Q: What does r2SCAN+rVV10 give for (N2)(AsF5) in P1, #1?
A: The distance to the next valence band is 0.02 eV.

Q: What does DFT (r2SCAN) give for Cu5As in Cmmm, #65?
A: The mean Bader basin volume (Cu) is 11.4 Å³ and the mean Bader basin volume (As) is 16.5 Å³.